Simulation summary

HSE predicts that LaPt4Au8 (I4/mmm) has a density of states within about 0.4 eV of the Fermi energy of 0.305 states/eV per atom, a Voigt–Reuss–Hill shear modulus of 39.76 GPa, a Hill-averaged Young's modulus of 109.2 GPa, an elastic modulus C11 of 241.3 GPa, an elastic modulus C12 of 93.40 GPa and an elastic modulus C13 of 113.5 GPa. GGA-PBEsol gives the neutral point defect Ar(i) in Ga2GeBi (I-42d) (32-atom cell) a maximum host-atom displacement of 2.309 angstrom. r2SCAN+SOC gives the (11-20) surface of InAl2PSb2 (P3m1) (6.4 Å film) an ionisation energy of 5.18 eV. GGA-PBEsol predicts that Zr4Rh4SbAs3 (P-43m) has a static dielectric constant κ of 22.8. HSE gives Ti2MnRh2CoAl2 (P-4m2) (remark: doubtful: the average over energy may be far from the value at the Fermi level itself, and can even change the other way) a density of states within about 0.4 eV of the Fermi energy of 0.078 states/eV per atom. HSE predicts that the (010) surface of WIrRh (P21/m) (10.8 Å film) has a density of states within about 0.2 eV of the Fermi energy of 0.643 states/eV per atom. HSE gives V2MoFe (Fm-3m) a density of states within about 0.4 eV of the Fermi energy of 0.264 states/eV per atom. r2SCAN+rVV10 gives P substituting for O (site 1 of 5) in monoclinic InVO4 (C2/m) (1 in 32) a calculated largest energy gap near the Fermi level of 1.747 eV and a calculated gap between the highest occupied and lowest unoccupied levels of 0.665 eV. r2SCAN+D3(BJ) gives Fr5Br4I (100) (Immm) (10.5 Å film) an electron affinity (EA) of 1.40 eV. r2SCAN+D3(BJ)-ATM predicts that NbSiC2 (100) (Pmn21) (4.8 Å film) has a surface energy per unit area of 2.12 J m-2. optPBE-vdW predicts that MoRh3Al2 (P4/mmm) has a cell volume per atom of 14.0 Å³/atom. GGA-PBEsol gives Mn5Co6Si (001) (Immm) (11.9 Å film) a nearest-neighbor distance averaged over all atoms of 2.376 angstrom, a film thickness (nucleus to nucleus) of 10.02 angstrom and a separation of the closest pair of atoms of 2.312 angstrom.